With PBEsol+DMFT, we obtain for a neutral Co-on-Sc antisite in ScCoBN (P4/nmm) (32-atom cell) a largest paramagnetic-state d-shell local moment at long times of 1.912 μB and a maximum equal-time d-shell moment of 2.027 μB. Calculations on titanium boride (Ti<sub>3</sub>B<sub>4</sub>) (Immm) with PBEsol+DMFT yield a largest paramagnetic-state d-shell local moment at long times of 0.085 μB and a maximum equal-time d-shell moment of 1.580 μB. With PBEsol+DMFT, we obtain for a Zr atom occupying a Pd lattice site in L12 FePd<sub>3</sub> (sublattice concentration 1/24) a largest paramagnetic-state d-shell local moment at long times of 2.951 μB and a maximum equal-time d-shell moment of 3.059 μB. Calculations on rhodium silver fluoride (RhAg<sub>2</sub>F<sub>8</sub>) (C2/m) with PBEsol+DMFT yield a largest paramagnetic-state d-shell local moment at long times of 0.872 μB, a maximum equal-time d-shell moment of 1.400 μB and a mass enhancement m*/m of 1.320. With PBEsol+DMFT, we obtain for Y<sub>3</sub>MnAlPS<sub>6</sub> (P1) (dopants on mutually distant sites) (remark: not the ground state) a largest paramagnetic-state d-shell local moment at long times of 4.062 μB and a maximum equal-time d-shell moment of 4.174 μB. Calculations on chromium palladium telluride (CrPd<sub>5</sub>Te) (P4/mmm) with PBEsol+DMFT (remark: not the ground state) yield a largest paramagnetic-state d-shell local moment at long times of 4.523 μB and a maximum equal-time d-shell moment of 4.584 μB. With PBEsol+DMFT, we obtain for VB (P21/m) a largest paramagnetic-state d-shell local moment at long times of 0.097 μB, a maximum equal-time d-shell moment of 1.764 μB and a mass enhancement m*/m of 1.179. Calculations on a Pd atom occupying a Mo lattice site in 2H-molybdenum diselenide (sublattice concentration 1/8) with PBEsol+DMFT yield a largest paramagnetic-state d-shell local moment at long times of 0.232 μB and a maximum equal-time d-shell moment of 1.784 μB. With PBEsol+DMFT, we obtain for Ba substituting for Sr in SrCuW2O8 (P-1) (1 in 4) a largest paramagnetic-state d-shell local moment at long times of 0.908 μB and a maximum equal-time d-shell moment of 0.969 μB. With PBEsol+DMFT, we obtain for a Ge atom occupying a Si lattice site (next to 6 Fe, 1 Mn and 6 Si) in manganese iron silicide (MnFe<sub>3</sub>Si<sub>4</sub>) (R3) (sublattice concentration 1/16) a largest paramagnetic-state d-shell local moment at long times of 0.567 μB and a maximum equal-time d-shell moment of 1.893 μB. With PBEsol+DMFT, we obtain for a Hg atom occupying an Al lattice site in Heusler NbCo<sub>2</sub>Al (sublattice concentration 1/8) a largest paramagnetic-state d-shell local moment at long times of 0.554 μB and a maximum equal-time d-shell moment of 1.714 μB. Calculations on a Fe atom occupying a Co lattice site (next to 9 Co and 3 Ru) in Ru<sub>2</sub>Co<sub>5</sub>Ni<sub>3</sub> intermetallic (P3m1) (20% Fe substitution) with PBEsol+DMFT yield a largest paramagnetic-state d-shell local moment at long times of 1.049 μB and a maximum equal-time d-shell moment of 1.971 μB. With PBEsol+DMFT, we obtain for an Au atom occupying a Pd lattice site in scandium palladium aluminum silicide (Sc<sub>3</sub>Pd<sub>2</sub>Al<sub>3</sub>Si) (P31m) (sublattice concentration 1/12) a largest paramagnetic-state d-shell local moment at long times of 0.019 μB and a maximum equal-time d-shell moment of 0.749 μB. Calculations on strontium iron nitride (Sr<sub>3</sub>FeN<sub>3</sub>) (P6<sub>3</sub>/m) with PBEsol+DMFT yield a largest paramagnetic-state d-shell local moment at long times of 2.249 μB and a maximum equal-time d-shell moment of 2.614 μB. Calculations on a Pt atom occupying an Ir lattice site (site 2 of 2) in RuIr<sub>3</sub> intermetallic (I4/mmm) (sublattice concentration 1/24) with PBEsol+DMFT yield a largest paramagnetic-state d-shell local moment at long times of 0.118 μB and a maximum equal-time d-shell moment of 1.565 μB. With PBEsol+DMFT, we obtain for a (110) slab of TiRhCoSn intermetallic (F-43m) (6.5 Å slab) (remark: not the ground state) a largest paramagnetic-state d-shell local moment at long times of 0.388 μB, a maximum equal-time d-shell moment of 1.598 μB and a mass enhancement m*/m of 1.416. With PBEsol+DMFT, we obtain for CoRh<sub>4</sub> intermetallic (I4/m) a largest paramagnetic-state d-shell local moment at long times of 1.022 μB, a maximum equal-time d-shell moment of 1.763 μB and a mass enhancement m*/m of 1.742. With PBEsol+DMFT, we obtain for a vanadium atom occupying a Ga lattice site in 3R-copper gallium oxide (25% V substitution) a largest paramagnetic-state d-shell local moment at long times of 2.866 μB and a maximum equal-time d-shell moment of 2.994 μB. Calculations on a neutral Ti vacancy defect in titanium manganese selenide (Ti<sub>4</sub>MnSe<sub>8</sub>) (I-4m2) (calculated in a cell of 26 atoms) with PBEsol+DMFT yield a largest paramagnetic-state d-shell local moment at long times of 4.300 μB and a maximum equal-time d-shell moment of 4.367 μB. With PBEsol+DMFT, we obtain for Ir substituting for Si (site 3 of 3) in Fe11Si5 (Pm-3m) (1 in 10) a largest paramagnetic-state d-shell local moment at long times of 2.256 μB and a maximum equal-time d-shell moment of 2.564 μB. With PBEsol+DMFT, we obtain for Ti substituting for Sc in Li2ScMnS4 (P2/m) (1 in 4) a largest paramagnetic-state d-shell local moment at long times of 4.055 μB and a maximum equal-time d-shell moment of 4.161 μB. Calculations on a sheet of VPtS2Se2 (C2/m) (1 layer) with PBEsol+DMFT yield a largest paramagnetic-state d-shell local moment at long times of 0.742 μB, a maximum equal-time d-shell moment of 1.920 μB and a mass enhancement m*/m of 1.775. With PBEsol+DMFT, we obtain for the (001) surface of V4CuTe8 (F-43m) (10.7 Å film) a largest paramagnetic-state d-shell local moment at long times of 1.897 μB and a maximum equal-time d-shell moment of 2.499 μB. With PBEsol+DMFT, we obtain for a (110) slab of RhPdGa intermetallic (I4mm) (12.3 Å slab) a largest paramagnetic-state d-shell local moment at long times of 0.163 μB, a maximum equal-time d-shell moment of 1.200 μB and a mass enhancement m*/m of 1.180.